| Formula | Symmetry | Case | Method | Surface energy [J/m²] |
|---|---|---|---|---|
| SnAl7Cu24 | Fm-3m | (110) slab | GGA-PBEsol | 1.5 |
| wurtzite-derived MoZn3N4 | - | (230) slab | r²SCAN | 1.1 |
| Mo2WTa4As2 | I4/mmm | (001) slab | r²SCAN+rVV10 | 0.6 |
| B2SO6 | C2 | (10-1) slab | r²SCAN+rVV10 | 1.0 |
| L12 PbPt3 | Pm-3m | (211) slab | r²SCAN | 1.2 |
| BiSbS3 | Pnma | (100) slab | r²SCAN+rVV10 | 0.2 |
| Ga2Pd6B | Fm-3m | (111) slab | GGA-PBEsol | 1.4 |
| V4CsO8 | Cm | (010) slab | r²SCAN | 0.7 |
| V4Ga6Ca5O24 | I4122 | (100) slab | r²SCAN | 1.1 |
| Ga2TaTi2C2 | P-3m1 | (01-12) slab | r²SCAN | 1.6 |
| Mn5O4 | Cm | (10-1) surface | r²SCAN | 0.8 |
| Y4Hf5N10 | Cm | (510) surface | r²SCAN | 1.3 |
| GaZn2AgTe4 | I-42m | (102) slab | r²SCAN | 0.3 |
| Sc6FePd2 | P-62m | (10-10) surface | r²SCAN | 1.2 |
| HfZr2S | P42/n | (110) surface | r²SCAN | 1.6 |
| Pt6Sb | P63/m | (11-20) slab | r²SCAN | 1.2 |